Calculations on monoclinic gadolinium oxyorthosilicate with r2SCAN (remark: the magnetic order is undecided) yield a maximum magnetic moment on an individual atom of 6.87 μ_B, a saturation magnetization of 0.00 T and a ferromagnetic stabilization energy relative to the lowest competing magnetic order of -2 meV per magnetic atom.
With r2SCAN+rVV10, we obtain for tetragonal BaCuN(104) surface [#131] a surface energy per unit area of 0.84 J/m2.
Calculations on TaV2Sn2C2 [R-3m] with PBEsol yield an atomic volume of 13.9 Å³ per atom.
With HSE06+D3, we obtain for W3S7Br4 [P21/m] a calculated lowest direct bandgap of 2.56 eV, a calculated energy gap including spin-orbit interaction of 2.40 eV, a theoretical density of 5.32 g/cm3 and an energy relative to competing phases of 66 meV/atom.
Calculations on triclinic Li4HgCdSn2S8 [#1] with HSE06 yield a calculated lowest direct bandgap of 2.99 eV and a calculated energy gap including spin-orbit interaction of 2.98 eV.
With r2SCAN, we obtain for tetragonal ThCo2C2 [#139] a magnetic moment of 0.00 Bohr magnetons per atom.
Calculations on orthorhombic Ni2Pd4GaSi5 [#26] with r2SCAN yield a calculated bandgap of 0.00 eV.
With r2SCAN+rVV10, we obtain for TlGa2(BO3)3 [P-62c] (remark: or more) a highest hole effective mass in any crystal direction of 50 m_0.
With HSE06, we obtain for monoclinic Y3IrO6 [#14] a calculated bandgap of 3.74 eV.
Calculations on orthorhombic BaLaNiPd(001) surface [#59] (ISPIN = 1) with r2SCAN+rVV10 yield a workfunction of 2.06 eV.
With r2SCAN, we obtain for trigonal TiMnAl [#156] a G-modulus of 57 GPa and a Young's modulus of 143 GPa.
With r2SCAN+rVV10, we obtain for cubic ordered MgTe0.875S0.125 [#215] a G-modulus of 14 GPa and a Young's modulus of 37 GPa.
Calculations on tetragonal Nb8AlSb5 [#97] with r2SCAN yield a theoretical density of 8.10 g/cm3, an energy relative to competing phases of 96 meV/atom, a cohesive energy per atom of 5.13 eV per atom and a density of states at the Fermi level of 0.67 per eV per atom.
Calculations on a (01-12)-oriented surface of rhombohedral tellurium trioxide (TeO3) [#167] with r2SCAN yield a surface energy per unit area of 1.36 J/m2.
With r2SCAN, we obtain for low-temperature tetragonal La2NiO4(001) surface a surface energy per unit area of 1.14 J/m2.
Calculations on monoclinic manganese metasilicate (MnSiO3) [#14] with r2SCAN+U yield a maximum magnetic moment on an individual atom of 4.23 μ_B, a saturation magnetization of 0.00 T and a ferromagnetic stabilization energy relative to the lowest competing magnetic order of -15 meV per magnetic atom.